Q: What does DFT-PBEsol give for ZnMgO2 in R3m (-2% biaxial strain in the (0001) plane)?
A: The V/N is 11.6 Å3/atom.

Task: estimate the DFT (r2SCAN) result for NbLuS4 in I41/a.
Answer: V/N 22.1 Å3/atom

Task: estimate the DFT (r2SCAN) result for Cu2HgSiSeS3 in Cm.
Answer: V/N 20.0 Å3/atom

Task: estimate the DFT (r2SCAN) result for Pt2MnHf in I4/mmm.
Answer: V/N 16.2 Å3/atom